{"compound": "atomic Cl adsorbed on Si-terminated CoSi2(111) precovered with 2.0 Co(Cp) per nm²", "system": "1.49 nm² cell", "method": "optB88-vdW//rev-vdW-DF2", "remark": "the same calculation in rev-vdW-DF2 missed its lab check on clean surfaces; the clean surface's cell may differ in width", "change in adsorption energy from the clean surface (positive if weaker) [eV]": -0.55}
{"compound": "HCOOH adsorbed on the Rh(111) surface with 1.9 preadsorbed Cp ligands per nm²", "system": "1.57 nm² cell", "method": "RPBE//rev-vdW-DF2", "remark": "the same calculation in rev-vdW-DF2 missed its lab check on clean surfaces; an adsorbed state may be short-lived; the clean surface's cell may differ in width", "change in adsorption energy from the clean surface (positive if weaker) [eV]": 0.16}
{"compound": "H2 adsorbed on Mo(110) precovered with 6.2 Br per nm²", "system": "1.12 nm² cell", "method": "RPBE//rev-vdW-DF2", "remark": "the same calculation in rev-vdW-DF2 missed its lab check on clean surfaces; it may split as it lands", "change in adsorption energy from the clean surface (positive if weaker) [eV]": 0.14}
{"compound": "H₂* on H-precovered Ru(0001), 7.9 H nm⁻²", "system": "1.02 nm² cell", "method": "r²SCAN+rVV10//rev-vdW-DF2", "remark": "the same calculation in rev-vdW-DF2 missed its lab check on clean surfaces; it may split as it lands", "change in adsorption energy from the clean surface (positive if weaker) [eV]": 0.01}